Simulation summary

(101) surface of α-cristobalite SiO2 with 4.9 Q³ silanols/nm², band of the Si-O stretch of OH bonded to Si (mixed with the motion of the slab's own bonds; 2 modes per cell) at the reacting site before the step O-HfCl3* + tBuOH → O-HfCl2(OtBu)* + HCl (earlier: HfCl4 binds at O-H and loses Cl as HCl), computational cell 1.6 nm² in area
functional: PBEsol
remark: such values missed their lab check in r2SCAN+rVV10
intensity-weighted band centre (harmonic): 969 1/cm